Calculated properties

1. OSiO* → SiO* + O* on Ni/Si-terminated NiSi(111): rev-vdW-DF2 (remark: the barrier may be too low, as DFT didn't follow the whole path) O-Si distance in the transition state (breaking bond) 2.54 Å, magnitude of the transition state's imaginary frequency (rigid slab) 48 cm-1, net Bader charge on the adsorbate in the transition state -2.07 e, zero-point correction to the forward barrier -0.02 eV
2. reaction SiOCH(CH2N(CH3)2)(CH3)* → dmap* + Si* on Ni(111), dmap: 1-dimethylamino-2-propoxide: rev-vdW-DF2 O-Si distance in the transition state (breaking bond) 2.35 Å, magnitude of the transition state's imaginary frequency (rigid slab) 164 cm-1, net Bader charge on the adsorbate in the transition state 0.10 e, zero-point correction to the forward barrier -0.06 eV
3. reaction SiH2OC(CH3)(CHC(CH3)(O))* → acac* + SiH2* on Sc/Si-terminated ScSi(010) (axes c < a < b), acac: acetylacetonate: rev-vdW-DF2 (remark: the program warned about an electronic state) O-Si distance in the transition state (breaking bond) 2.16 Å, magnitude of the transition state's imaginary frequency (rigid slab) 197 cm-1, net Bader charge on the adsorbate in the transition state -1.90 e, zero-point correction to the forward barrier -0.04 eV
4. SiClOCH(CH3)2* → CH3CH(CH3)O* + SiCl* on the Si-terminated C49-TiSi2(021) surface (a < c < b): rev-vdW-DF2 O-Si distance in the transition state (breaking bond) 2.27 Å, magnitude of the transition state's imaginary frequency (rigid slab) 170 cm-1, net Bader charge on the adsorbate in the transition state -0.76 e, zero-point correction to the forward barrier -0.03 eV
5. the reaction SiOCH3* → CH3O* + Si* on Si-terminated HfSi(210) (axes b < c < a): rev-vdW-DF2 O-Si distance in the transition state (breaking bond) 2.55 Å, magnitude of the transition state's imaginary frequency (rigid slab) 118 cm-1, net Bader charge on the adsorbate in the transition state -0.66 e, zero-point correction to the forward barrier -0.03 eV
6. fragmentation of Ir(211)-bound SiH2OC(CF3)(CHC(CF3)(O)) into SiH2 and hexafluoroacetylacetonate (hfac) adsorbates, hfac: hexafluoroacetylacetonate: rev-vdW-DF2 O-Si distance in the transition state (breaking bond) 2.74 Å, magnitude of the transition state's imaginary frequency (rigid slab) 131 cm-1, net Bader charge on the adsorbate in the transition state -0.15 e, zero-point correction to the forward barrier -0.06 eV
7. SiH3OC(CH3)(CHC(CH3)(O))* → acac* + SiH3* on the Si-terminated PtSi(011) surface (b < a < c), acac: acetylacetonate: rev-vdW-DF2 (remark: the saddle is mainly another motion than the bond's breaking) O-Si distance in the transition state (breaking bond) 1.74 Å, magnitude of the transition state's imaginary frequency (rigid slab) 43 cm-1, net Bader charge on the adsorbate in the transition state -0.30 e, zero-point correction to the forward barrier -0.01 eV
8. SiIOH(a) → OH(a) + SiI(a) on the (110) face of CsCl-prototype RuSi terminated by both Ru and Si: rev-vdW-DF2 (remark: the saddle has no imaginary mode on a rigid slab) O-Si distance in the transition state (breaking bond) 3.24 Å, net Bader charge on the adsorbate in the transition state -0.44 e, zero-point correction to the forward barrier -0.01 eV
9. reaction SiOC(CH3)(CHC(CH3)(O))* → acac* + Si* on Co/Si-terminated CoSi(100), acac: acetylacetonate: rev-vdW-DF2 O-Si distance in the transition state (breaking bond) 2.44 Å, magnitude of the transition state's imaginary frequency (rigid slab) 83 cm-1, net Bader charge on the adsorbate in the transition state -0.71 e, zero-point correction to the forward barrier -0.01 eV
10. the reaction OSiO* → SiO* + O* on Si-terminated tetragonal MoSi2(112): rev-vdW-DF2 O-Si distance in the transition state (breaking bond) 2.25 Å, magnitude of the transition state's imaginary frequency (rigid slab) 75 cm-1, net Bader charge on the adsorbate in the transition state -2.05 e, zero-point correction to the forward barrier -0.05 eV
11. conversion of the SiHOC(CH3)(CHC(CH3)(O)) adsorbate to acetylacetonate and SiH adspecies at the Si-terminated (111) face of CoSi2, acac: acetylacetonate: rev-vdW-DF2 (remark: the barrier may be too low, as DFT didn't follow the whole path) O-Si distance in the transition state (breaking bond) 2.48 Å, magnitude of the transition state's imaginary frequency (rigid slab) 103 cm-1, net Bader charge on the adsorbate in the transition state -1.68 e, zero-point correction to the forward barrier -0.05 eV
12. decomposition of adsorbed SiHOCH(CH2N(CH3)2)(CH3) to adsorbed 1-dimethylamino-2-propoxide and adsorbed SiH on Cu(111), dmap: 1-dimethylamino-2-propoxide: rev-vdW-DF2 O-Si distance in the transition state (breaking bond) 2.65 Å, magnitude of the transition state's imaginary frequency (rigid slab) 60 cm-1, net Bader charge on the adsorbate in the transition state -0.24 e, zero-point correction to the forward barrier -0.04 eV
13. SiOC(CH3)(CHC(CH3)(O))* → acac* + Si* on the Ru(10-11) surface, acac: acetylacetonate: rev-vdW-DF2 O-Si distance in the transition state (breaking bond) 2.37 Å, magnitude of the transition state's imaginary frequency (rigid slab) 106 cm-1, net Bader charge on the adsorbate in the transition state -0.31 e, zero-point correction to the forward barrier -0.02 eV
14. SiO* dissociation to O* and Si* on the Al/Co-terminated CoAl(110) surface: rev-vdW-DF2 O-Si distance in the transition state (breaking bond) 2.60 Å, magnitude of the transition state's imaginary frequency (rigid slab) 155 cm-1, net Bader charge on the adsorbate in the transition state -1.29 e, zero-point correction to the forward barrier -0.02 eV